First-principles data

chlorinated monoclinic HfO<sub>2</sub>(-111) surface with 2.3 terminal and 6.9 bridging Cl atoms per nm², reaction Cl* + MoF6 → F* + MoF5Cl, 1.31 nm² cell, gas at 10 Pa by transition-state theory on rev-vdW-DF2//r²SCAN+rVV10 (remark: this method missed its lab check on sticking probabilities; includes the strain of a crowded layer; the saddle covers only part of the step) → log10 of the net turnover frequency in s⁻¹ at 150 °C, neglecting competing reactions -10.2, log10 of the net turnover frequency in s⁻¹ at 250 °C, neglecting competing reactions -8.4, log10 of the net turnover frequency in s⁻¹ at 350 °C, neglecting competing reactions -7.2, log10 of the net turnover frequency in s⁻¹ at 450 °C, neglecting competing reactions -6.3